First-principles data

monoclinic HfO2 in P21/c, Co on Hf's site, charge +2, spin 3/2, about C1 symmetry, nucleus: O with 1 Co at 1.97 Å and 2 Hf at 2.30 to 2.44 Å, 1.97 Å from the atom with the most spin by HSE (remark: a lower, rearranged state exists; the ground state is unsure) => net p spin on the atom (in its PAW sphere) 0.726 electrons
formation of Ru(acac)* and O* from RuO(acac)* on the Ru(0001) facet, acac: acetylacetonate by optB88-vdW//rev-vdW-DF2 (remark: the same calculation in rev-vdW-DF2 missed its lab check) => activation barrier from the adsorbed reactant 0.43 eV
Ge-doped GaN (P63mc, 6.25% of Ga sites substituted, 2.7×10²¹ cm⁻³), neutral dopants in a periodic supercell, undoped r2SCAN lattice parameters, without SOC by LAK on r2SCAN geometries (remark: not checked against measurements) => Fermi level above the conduction band edge (undoped host with as many electrons in jellium) 1.865 eV
amorphous Si3N4 with 4.3 F and 4.3 NH per nm², etch step (*N)3SiF + HF(g) + H2O(g) → (*N)2SiF2 + *NH + H2O(g) (HF breaking the Si-N back bond, with H2O as the proton's relay), at the Si that starts bonded to F at 1.58, N at 1.73, N at 1.77 and N at 1.80 Å, whose 1.77 Å bond breaks, 1.16 nm² cell by r2SCAN+rVV10 (remark: one patch of a glass that a learned potential made; one site of one small amorphous model; the surface is metastable, as it has a lower form) => Si-F distance at the transition state (a bond that the reaction forms) 1.96 Å, O-H distance at the transition state (a bond that the reaction forms) 1.13 Å, N-H distance at the transition state (a bond that the reaction forms) 1.43 Å, F-H distance at the transition state (a bond that the reaction breaks) 1.23 Å, O-H distance at the transition state (a bond that the reaction breaks) 1.12 Å, Si-N distance at the transition state (a bond that the reaction breaks) 1.85 Å
bare (110) face of tantalum, reaction aniline → NHPh* + H* (by N-H scission), 1.23 nm² supercell, gas pressure 10 Pa by transition-state theory on r2SCAN+rVV10 (remark: this method missed its lab check on sticking probabilities; with estimated vibrations) => log10 of the net rate per site in s⁻¹, ignoring competing reactions (150 °C) 4.4, log10 of the net rate per site in s⁻¹, ignoring competing reactions (250 °C) 4.4, log10 of the net rate per site in s⁻¹, ignoring competing reactions (350 °C) 4.3, log10 of the net rate per site in s⁻¹, ignoring competing reactions (450 °C) 4.3
w-aluminum nitride, H-N pair (H<sub>i</sub>–N<sub>i</sub>), charge -1, spin 1/2, about Cs symmetry, nucleus: Al with 4 N at 1.76 to 1.92 Å, 1.76 Å from the atom with the most spin by PBEsol on HSE06 geometries (remark: this charge is never the stable one; the sign means little, as η is near 1) => quadrupole coupling eQVzz/h of ²⁷Al 9.50 MHz
gaseous SiH3(NHtBu), name: (tert-butylamino)silane by ωB97M-V without VV10//ωB97X-D3(BJ) (remark: not checked against measurements) => mean static electronic polarizability 12.9 Å³
Ga-doped wurtzite Al<sub>0.75</sub>Sc<sub>0.25</sub>N with Ga on 50% of cation sites, cell and ions relaxed to zero stress, single Ga<sub>24</sub>Sc<sub>12</sub>Al<sub>12</sub>N<sub>48</sub> SQS cell by r2SCAN+rVV10 => longitudinal sound speed along c at open circuit 7.90 km/s
Ta<sub>2</sub>O<sub>5</sub> (amorphous), reaction Ta-O + HF → Ta-F + H-O of one molecule with one Ta-O bond, attack at the Ta of one TaO6 unit, 1.84 Å bond taken as typical, leaving O shared by 2 Ta with a bridging angle of 145° by PBE0-D3(BJ) on r2SCAN+rVV10 geometries (remark: the same calculation in r2SCAN+rVV10 missed its lab check on reaction energies; a learned potential made the glass; other bonds change too; the search is unsure in glasses with a metal; the attacked bond doesn't fully break) => reaction energy (from the free gas and the empty glass, negative if favourable) 0.20 eV
LiAg2Ge in Fm-3m, r2SCAN structure by r2SCAN + SOC => mean Fermi velocity 10.9 ×10⁵ m/s
bare Si(100), with buckled dimers (p(2×2)), C atom (in C6H15O3Si; bonded to 2 H, O and C; one of 2 alike) of reacted Si(OEt)4 (split into C6H15O3Si (on Si) and C2H5O (on Si)), coverage 0.85 per nm² by r2SCAN ΔSCF on r2SCAN+rVV10 geometries (remark: its lab check passed, but had no case like this; other products may be lower; less sure, as electrons probably drifted into a level that the hole pulls down) => core-level C 1s binding energy (from the vacuum level of the adsorbate-free surface, calibrated to one measured line) 292.89 eV
initially bare Cu(111), then modified (added Cl: 4.6 per nm²), recoil ejection of CuCl from the surface, kick along the outward normal to the group CuCl as a whole with ligands that it shared with its neighbours, which has 9 Cu-Cu and 2 Cl-Cu bonds to the surface and whose Cu lies 1.82 Å below the highest atom, 0.66 nm² cell at 0 K, one trajectory after a recoil of 5.135 eV by r2SCAN molecular dynamics => kinetic energy of the CuCl along the normal (at 182.85 fs) 0.52 eV
amorphous Ga-Zn-O with Ga:Zn = 1:5, Zn atom (bonded to 5 O; 3.84 Å from the defect) at interstitial H (charge -1; as H on metal; nearest metals Zn at 1.6 Å, Zn at 1.8 Å, Zn at 1.9 Å, Zn at 3.3 Å and Zn at 3.4 Å) by r²SCAN (remark: not checked against measurements; a learned potential made the glass; usually not the lowest form at this charge; without the cell's charged background, about 0.2 eV higher per unit of positive charge; with the core hole its sign may differ) => initial-state Zn 1s binding-energy shift (relative to its element's mean in the defect-free film) -0.49 eV, initial-state Zn 1s binding-energy shift (relative to the same atom without the defect) -0.24 eV
SiH<sub>2</sub>Cl<sub>2</sub>(ads) → SiHCl<sub>2</sub>(ads) + H(ads) on Si-terminated IrSi(011) (axes b < a < c) by r2SCAN+rVV10//rev-vdW-DF2 (remark: not checked against measurements) => reaction energy (each species adsorbed separately) -1.97 eV
cubic Y2O3 in Ia-3, Sn on Y's site, on the 8a site with 6 O neighbours at a mean 2.28 Å by DD-RSH-CAM (remark: the carriers may be the host's own; a charge may not be stable; this method missed its lab check) => lowest stable charge -3 e
isolated neutral Ne–As atom pair, head-on approach along the lowest potential curve found, at the stated c.m. energy by scalar-relativistic CCSD(T) (remark: not checked against measurements) => distance of closest approach (at 1000 eV) 0.4351 Å, distance of closest approach (at 3000 eV) 0.2854 Å
TiAl3 in I4/mmm, interstitial Cl, under 1 bar each of HCl and H2, if no compound forms by PBEsol on rescaled r2SCAN geometries (remark: not checked against measurements) => log10 of the solubility in Cl atoms per host atom (100 °C) -61.6, log10 of the solubility in Cl atoms per host atom (400 °C) -36.5, log10 of the solubility in Cl atoms per host atom (800 °C) -24.8
dissociative ionization of gas-phase GeOF<sub>2</sub> by electron impact to give GeOF⁺ + F + 2e⁻ by CCSD(T)//ωB97X-D3(BJ) (remark: not checked against measurements) => thermochemical threshold energy at 0 K 14.80 eV
Ti-doped Σ7 (321)[-111] symmetric tilt grain boundary in fcc Ir, segregation site: most compressed Ir, boundary area per solute atom = 0.83 nm² by r²SCAN (remark: this method missed its lab check) => segregation energy from a substitutional site in bulk Ir (negative if bound) 0.12 eV
single adsorbed Co atom on Co(0001) surface-alloyed with Zr to 25% of the top layer by r2SCAN+rVV10 (remark: this method missed its lab check on metal adatoms; the added element's arrangement is assumed) => adsorption energy from the free atom (negative if bound) -4.402 eV
amorphous Ga-Zn-O with Ga:Zn = 2:1, O atom (bonded to 2 Ga and 1 Zn; 3.37 Å from the defect) at interstitial H (charge -1; as a hydroxyl; nearest metals Ga at 2.4 Å, Zn at 2.4 Å, Ga at 2.7 Å, Ga at 2.9 Å and Ga at 2.9 Å) by HSE06 on r2SCAN geometries (remark: such values missed their lab check; a learned potential made the glass; metals trap two of the electrons, and in HSE06 such forms are almost never as stable as charge +1; includes a lasting rearrangement of the glass) => quadrupole coupling C_Q of ¹⁷O 6.04 MHz
bond scission of adsorbed W(C<sub>2</sub>H<sub>5</sub>)F that gives W(C<sub>2</sub>H<sub>5</sub>)* and F* on tungsten (110) by optB88-vdW//rev-vdW-DF2 (remark: the same calculation in rev-vdW-DF2 missed its lab check) => activation barrier from the adsorbed reactant 1.08 eV
a-InGaZnO<sub>4</sub> at a low density of 4.75 g/cm³, In atom (bonded to 4 O; 3.61 Å from the defect) at interstitial H (charge -1; as H on metal; nearest metals Ga at 1.7 Å, Zn at 1.7 Å, Zn at 3.4 Å, In at 3.6 Å and Zn at 3.6 Å) by r²SCAN (remark: such values missed their lab check, which had only other elements; a learned potential made the glass; usually not the lowest form at this charge) => quadrupole coupling C_Q of ¹¹⁵In 373 MHz, field-gradient asymmetry η 0.10
isolated neutral Fe–Ta atom pair, lowest state found, referenced to the free atoms by scalar-relativistic r2SCAN (remark: not checked against measurements) => interaction energy (0.7 Å apart) 672.5 eV, interaction energy (0.8 Å apart) 369.7 eV, interaction energy (0.9 Å apart) 208.4 eV